- Cd₆S₄TeSe in Cm: GGA-PBEsol density of states within about 0.4 eV of the Fermi energy 0.129 states/eV per atom
- (1 0 0)-oriented Ni₃Fe surface in I4/mmm, 7.0 Å thick film: r2SCAN meta-GGA workfunction 4.7 eV
- Ce₂LaO₃ in P-3m1, neutral Ce vacancy defect (Vac(Ce)), pure-element reservoirs, 24-atom supercell: r2SCAN+D3(BJ)-ATM (remark: doubtful: it includes the strain energy of another functional's geometry) formation enthalpy 1.9 eV
- GeS (germanium(II) sulfide), Te replacing S (Te(S)) in a sheet, site fraction 1/16: DFT-LDA electron affinity (EA) 3.5 eV
- (1 1 0)-oriented SnSiO₄ surface in I4₁/amd, 4.6 Å thick film: HSE06@PBE calculated min. direct gap 3.230 eV
- (10-10)-oriented wurtzite cadmium monoxide surface, 12.6 Å thick film: r2SCAN meta-GGA specific surface energy 0.9 J m⁻² [measured: CdO (Fm-3m): mean surface energy 0.5 J/m² (rough surface enthalpy from heat of dissolution of powder, heat of solution calorimetry)]
- CdSnO3 in Pnma, (001) surface, 5.5 Å film: GGA-PBEsol electron affinity (EA) 5.4 eV
- AlN (aluminium nitride) in Fm-3m, (0 0 1)-oriented surface, 6.1 Å thick film: PBEsol+D3 ionization energy 5.0 eV [measured: AlN (P63mc): ionisation energy 9.5 eV (air-exposed epitaxial film, unchanged after sputter and anneal, synchrotron ARUPS)]
- Ta₂Nb₂V₂C₅N in Pm: GGA-PBEsol V/N 11 Å^3/atom
- In₂GaAlO₆ in Cm: SevenNet-0 (machine-learned potential) (remark: doubtful: the cell and its end members may not have kept one structure) energy relative to the composition-weighted average of Ga₃AlO₆ and In₃AlO₆ in their Cm forms 18.75 meV/atom
- (0 1 0)-oriented CoCuGaAs surface in Pmn2₁, 11.5 Å thick film: r2SCAN meta-GGA specific surface energy 1.7 J m⁻²
- Hf₂Zr₂AuCu in C2/m: PET-MAD-S 1.6 (machine-learned potential) V/N 20 Å^3/atom